Calculations on an O atom (bonded to 1 In, 1 Ga and 1 Zn; 3.57 Å from the defect) at an O vacancy holding two H (charge 0; as two H on metals; the missing O was bonded to 2 In and 2 Zn; nearest metals In at 2.0 Å, Zn at 2.2 Å, In at 2.3 Å, Zn at 2.5 Å and Zn at 3.5 Å) in low-density a-InGaZnO$_4$ (ρ = 5.53 g/cm³) with HSE06 on r2SCAN geometries (remark: such values missed their lab check; a learned potential made the glass) yield a ¹⁷O quadrupole coupling C_Q (eQV_zz/h) of 4.32 MHz.